Simulation summary

CuInS2 (R3m), (11-20) surface, 9.7 Å film
functional: TASK
IP: 4.47 eV
measured: CuInS2 (I-42d): ionisation energy = 5.05 eV

Ti6TaIn5 (Cmmm)
functional: DFT-PBEsol
volume per atom: 18.2 Å³ per atom

MgYPd5AsP (P4mm)
functional: DFT (LDA)
remark: doubtful: it includes the strain energy of another functional's geometry
E_form: -0.82 eV atom⁻¹

rock-salt ScSe (Fm-3m), vanadium replacing scandium, 1 in 16
functional: DFT-HSE06
density of electronic states g(E) within roughly 0.4 eV on either side of the Fermi level: 0.421 states/eV per atom
spin polarization near E_F: -2.84 %
total spin magnetic moment of the cell: 3.36 Bohr magnetons
max. atomic spin moment m_s: 2.663 Bohr magnetons

La4SnPbGe4 (P4/m)
functional: MS-PBEl
E_form: -0.84 eV atom⁻¹

ScTi3 (Cmcm), (001) surface, 4.7 Å film
functional: TM
remark: doubtful: it includes the strain energy of another functional's geometry
E_surf: 1.92 J m⁻²

YZr11 (P6/mmm), V_Zr^0 defect (next to 12 Zr), 36-atom cell
functional: DFT-r2SCAN
density of electronic states g(E) within roughly 0.4 eV on either side of the Fermi level: 1.168 states/eV per atom

MgCuSnS4 (Imma), V_S^0 defect (next to 1 Cu, 2 Mg and 1 Sn), 28-atom cell
functional: DFT-HSE06
density of electronic states g(E) within roughly 0.4 eV on either side of the Fermi level: 0.432 states/eV per atom

InTaO4 (C2/m), (001) surface, 6.6 Å film
functional: vdW-DF-cx
remark: doubtful: it includes the strain energy of another functional's geometry
E_surf: 1.26 J m⁻²

RuFeIr3, slab cut parallel to the (001) plane, about 10 Å thick (on the ordered crystal's own axes), with Co for the outermost Ir
functional: vdW-DF-C09
density of electronic states g(E) within roughly 0.2 eV on either side of the Fermi level: 1.449 states/eV per atom
spin polarization near E_F: -3.72 %
max. atomic spin moment m_s: 1.837 Bohr magnetons

paramontroseite VO2 (Pnma)
functional: PBEsol+DMFT
maximum long-time d-shell magnetic moment in the paramagnetic phase: 0.709 Bohr magnetons
instantaneous d-shell moment (maximum over sites): 1.587 Bohr magnetons

Ta2PtPd4 (C2/m)
functional: DFT-HSE06
calculated band gap E_g: 0.00 eV

Y3NiIn2Ga3 (P-62m), (10-10) surface, 12.3 Å film
functional: DFT-r2SCAN
E_surf: 0.97 J m⁻²

ordered PtSn0.25Ge0.75Se (P1)
functional: DFT-HSE06
E_mix (ref. PtSnSe and PtGeSe, both Pca21): 17.76 meV per atom

Pb3ZnSTe3 (Amm2)
functional: DFT-PBEsol
m_e*: 0.18 m_0

SrPd2Ga (P63/mmc), (10-10) surface, 3.8 Å film
functional: r2SCAN+SOC
WF: 2.93 eV

NiAs-type TiS, Ru_Ti defect, 1 in 18
functional: DFT-r2SCAN
a: 3.280 Å
lattice constant c: 6.358 Å
average nearest-neighbor distance at the 6-coordinate dopant site: 2.501 Å
ΔV_atom/V_atom: -0.106 %

CoNi2Si6 (C2/m), (100) surface, 7.6 Å film
functional: r2SCAN+rVV10
density of electronic states g(E) within roughly 0.2 eV on either side of the Fermi level: 0.237 states/eV per atom

USbS (P4/nmm), Pu substituting for U, 1 in 8
functional: DFT-r2SCAN
density of electronic states g(E) within roughly 0.4 eV on either side of the Fermi level: 0.835 states/eV per atom
spin polarization near E_F: 70.89 %
total spin magnetic moment of the cell: 24.06 Bohr magnetons
max. atomic spin moment m_s: 5.199 Bohr magnetons

Y2Co2In (P4/mbm)
functional: DFT-r2SCAN
remark: doubtful: it relaxed to a cell whose proportions differ from the given one's by over 8%
magnetic moment per atom: 0.41 μB/atom

LaNi4Cu (F-43m), Ag substituting for Cu, 1 in 4
functional: rMS-RPBEl
density of electronic states g(E) within roughly 0.4 eV on either side of the Fermi level: 0.949 states/eV per atom

Ba2Cu2HfS5 (C2/m), (010) surface, 3.9 Å film
functional: DFT-PBEsol
E_surf: 0.49 J m⁻²

HfAgZn (I4mm), (110) surface, 10.8 Å film
functional: DFT-PBEsol
density of electronic states g(E) within roughly 0.2 eV on either side of the Fermi level: 0.698 states/eV per atom

HoOH (F-43m), (110) surface, 3.7 Å film
functional: SevenNet-l3i5+D3(BJ) (machine-learned potential)
E_surf: 0.99 J m⁻²

SnSi5C6 (P-4m2)
functional: TASK
calculated maximum bandgap in the neighbourhood of the Fermi energy: 1.724 eV
calculated highest occupied to lowest unoccupied eigenvalue gap: 1.724 eV

Rb2CuAuCl6 (I4/mmm), (100) surface, 3.5 Å film
functional: DFT-HSE06
calculated direct band gap: 1.757 eV

ScNi2Al2 (P4/nmm)
functional: DFT-r2SCAN
E_form: -0.53 eV atom⁻¹

SrSn5Te6 (C2/m)
functional: DFT-PBEsol
lowest optical phonon frequency at Γ (imaginary shown as negative): 35.76 1/cm

TiCoGe (Pnma), (100) surface, 12.3 Å film
functional: DFT-HSE06
density of electronic states g(E) within roughly 0.2 eV on either side of the Fermi level: 0.231 states/eV per atom

Sc2InSe (R-3m), (11-20) surface, 7.3 Å film
functional: SevenNet-0 (machine-learned potential)
E_surf: 0.89 J m⁻²

Y2ZnAl (Fm-3m), (110) surface, 7.5 Å film
functional: HISS
remark: doubtful
density of electronic states g(E) within roughly 0.2 eV on either side of the Fermi level: 0.517 states/eV per atom

ZnHfN2 (P3m1), (11-20) surface, 6.5 Å film
functional: vdW-DF2
remark: doubtful: it includes the strain energy of another functional's geometry
E_surf: 1.47 J m⁻²